DFT results

## α-cristobalite SiO2(101) with 4.9 single silanols per nm², reaction O-SiH3* + AcOH → O-SiH2(OAc)* + H2 (co-reactant's ligand exchange; following O-H* + SiH3(NiPr2) → O-SiH3* + HNiPr2; the grafted Si is bonded to one O of the surface), 1.63 nm² cell
HSE06-D3(BJ)//r2SCAN+rVV10 with a ωB97M-V cluster correction results
remark: r2SCAN+rVV10 missed its lab check on barriers
reaction barrier with respect to the adsorbed initial state: 1.29 eV
transition state energy ETS referenced to the non-interacting reactants: 0.44 eV
ΔE‡_rev (adsorbed products → TS): 1.59 eV